First-principles data

* HfTiSi2 (hafnium titanium silicide) (Pmc2_1, no. 26), (010) slab, 10.2 Å film: SevenNet-l3i5 (machine-learned potential) surface energy 2.1 J/m2
* Li4AgCuSb2 (lithium silver copper antimonide) (R3m, no. 160), (11-20) slab, 6.9 Å film: PBE surface energy 0.5 J/m2
* Sr-Ca-Pt-Cd compound SrCaPt2Cd (Imm2, no. 44), (010) slab, 5.8 Å film: PBEsol surface energy 1.0 J/m2
* AlBN2 (11-20) surface (P3m1, no. 156), 7.1 Å film: PBE (remark: doubtful: it includes the strain energy of another functional's geometry) surface energy 1.0 J/m2
* In5P3As2 (010) surface (Cm, no. 8), 6.4 Å film: PET-MAD-S 1.6 (machine-learned potential) surface energy 0.7 J/m2
* β-Si3N4 (0001) surface, 5.8 Å film: PET-MAD-S 1.6+D3(BJ) (machine-learned potential) surface energy 3.1 J/m2; vs observed: Si3N4 (phase not stated): mean surface energy = 1.8 J/m² (powder, clean, not oxidised)
* alpha-Ga2O3 (R-3c), (0001) surface, 9.0 Å film: optB86b-vdW (remark: doubtful: it includes the strain energy of another functional's geometry) surface energy 1.4 J/m2
* SnSiO4 (010) surface (Cmmm, no. 65), 6.4 Å film: PBE+D3 surface energy 1.2 J/m2